1. WN₂ (space group Fd3̄m, #227), native nitrogen interstitial, in equilibrium with the phases into which the crystal would decompose: r²SCAN with HSE06 band edges (remark: further charges may be stable) defect formation energy at mid-gap 1.64 eV
2. SnTiCa₂Si₂O₁₀ (space group P1̄, #2), chromium-for-tin substitution, in the growth that favours it most: r²SCAN with HSE06 band edges defect formation energy at mid-gap 0.47 eV
3. C28H20Br2HgN8O2 (space group P-1), Br vacancy, in equilibrium with the phases into which the crystal would decompose: r²SCAN+rVV10 with HSE06 band edges (remark: further charges may be stable) defect formation energy at mid-gap 0.39 eV
4. 3R-MoSe₂ (space group R3m, #160), niobium-for-molybdenum substitution, in the growth that favours it most: r²SCAN+rVV10 with HSE06 band edges defect formation energy at mid-gap -0.37 eV